Calculated properties

amorphous gallium-germanium-arsenic-sulfur (12 at.% Ga, 33 at.% Ge, 15 at.% As and 40 at.% S) by r2SCAN+D3 (remark: a learned potential made the glass) -> ΔE_f -0.232 eV per atom
amorphous Ta15.6Ge8.8La3.4Si3.4O68.7 by r2SCAN+rVV10 (remark: a learned potential made the glass) -> material density 5.839 g/cm³, Young's modulus E 66.9 GPa, mean coordination of the cations 5.21, bond length averaged over all bonds 1.973 Å, energy of formation -2.75 eV per atom
amorphous indium-germanium-antimony-sulfur (20 at.% In, 5 at.% Ge, 45 at.% Sb and 30 at.% S) by r2SCAN with HSE06's shift (remark: a learned potential made the glass; this method failed a lab check: Tauc gap, between like materials) -> theoretical Tauc gap 0.286 eV
amorphous Ta26.1Ba4.3O69.6 by r2SCAN+rVV10 (remark: a learned potential made the glass) -> material density 7.449 g/cm³, Young's modulus E 92.1 GPa, mean coordination of the cations 6.08, bond length averaged over all bonds 2.123 Å, energy of formation -3.10 eV per atom
amorphous Si0.383C0.367N0.25:H (40 at.% H, density 2.489 g/cm³) by r2SCAN with HSE06's shift (remark: a learned potential made the glass; this method failed a lab check: refractive index) -> n at 633 nm 2.208
amorphous Zn24.6In12.3Sn4.8Al2.2O56 by r2SCAN+rVV10 (remark: a learned potential made the glass) -> material density 6.049 g/cm³, Young's modulus E 102 GPa, mean coordination of the cations 4.81, bond length averaged over all bonds 2.045 Å, energy of formation -1.74 eV per atom
amorphous gallium(III) oxide by r2SCAN+rVV10 (remark: a learned potential made the glass) -> material density 5.257 g/cm³, Young's modulus E 115 GPa, mean coordination of the cations 4.60, bond length averaged over all bonds 1.892 Å, energy of formation -2.00 eV per atom
amorphous Si19.9B13.5Ge2.1O64.4 by r2SCAN with HSE06's shift (remark: a learned potential made the glass) -> theoretical Tauc gap 7.20 eV, n at 633 nm 1.465
amorphous As41Sb20Te30Se9 by r2SCAN with HSE06's shift (remark: a learned potential made the glass) -> n at 1550 nm 4.543
amorphous H38C27Si24N11 at 2.478 g/cm³ by r2SCAN meta-GGA (remark: a learned potential made the glass) -> static dielectric constant 7.44
amorphous ITO (Sn:In = 62:38) by r2SCAN with HSE06's shift (remark: a learned potential made the glass) -> theoretical Tauc gap 2.10 eV, n at 633 nm 2.112
amorphous Si53Al34Y13 oxynitride with 40% N by r2SCAN+rVV10 (remark: a learned potential made the glass) -> material density 3.286 g/cm³, Young's modulus E 153 GPa, mean coordination of the cations 4.45, bond length averaged over all bonds 1.869 Å, energy of formation -2.37 eV per atom
amorphous germanium-arsenic-antimony-tellurium (20 at.% Ge, 26 at.% As, 24 at.% Sb and 30 at.% Te) by r2SCAN+rVV10 (remark: a learned potential made the glass) -> material density 5.548 g/cm³, Young's modulus E 28.5 GPa, mean coordination number ⟨r⟩ 2.95, bond length averaged over all bonds 2.672 Å, energy of formation 0.0742 eV per atom
amorphous germanium-antimony-tellurium-sulfur (23 at.% Ge, 21 at.% Sb, 26 at.% Te and 30 at.% S) by r2SCAN+rVV10 (remark: a learned potential made the glass) -> material density 4.805 g/cm³, Young's modulus E 24.2 GPa, mean coordination number ⟨r⟩ 2.74, bond length averaged over all bonds 2.582 Å, energy of formation -0.0912 eV per atom
non-crystalline 49.4SiO2-30.1CaO-11.4B2O3-9Al2O3 (mol%) by r2SCAN meta-GGA (remark: a learned potential made the glass) -> static dielectric constant 6.79
amorphous Si0.4C0.3N0.3:H (50 at.% H, density 2.210 g/cm³) by r2SCAN meta-GGA (remark: a learned potential made the glass) -> static dielectric constant 6.53
amorphous cobalt-iron-phosphorus (45 at.% Co, 39 at.% Fe and 16 at.% P) by r2SCAN meta-GGA (remark: a learned potential made the glass) -> material density 7.753 g/cm³, mean coordination number ⟨r⟩ 12.2, bond length averaged over all bonds 2.528 Å, energy of formation -0.0844 eV per atom
amorphous Hf22.5Lu16.4Si2O29.5N29.5 by r2SCAN meta-GGA (remark: a learned potential made the glass) -> static dielectric constant 20.3
amorphous antimony-tellurium-sulfur (41 at.% Sb, 19 at.% Te and 40 at.% S) by r2SCAN with HSE06's shift (remark: a learned potential made the glass) -> n at 1550 nm 3.532
amorphous Zn21Ge12.1Si7.3O59.7 by r2SCAN with HSE06's shift (remark: a learned potential made the glass) -> n at 633 nm 1.805
amorphous ITO (Sn:In = 64:36) by r2SCAN+rVV10 (remark: a learned potential made the glass) -> material density 6.604 g/cm³, Young's modulus E 113 GPa, mean coordination of the cations 5.83, bond length averaged over all bonds 2.100 Å, energy of formation -1.75 eV per atom
amorphous nickel-tungsten-boron (50 at.% Ni, 35 at.% W and 15 at.% B) by r2SCAN meta-GGA (remark: a learned potential made the glass) -> material density 13.42 g/cm³, mean coordination number ⟨r⟩ 11.9, bond length averaged over all bonds 2.541 Å, energy of formation 0.0749 eV per atom
amorphous Hf31.7Lu7.9O30.2N30.2 by r2SCAN meta-GGA (remark: a learned potential made the glass) -> static dielectric constant 23.6
amorphous As24Sb13Ge11.5Te51.5 by r2SCAN+D3 (remark: a learned potential made the glass) -> ΔE_f 0.0666 eV per atom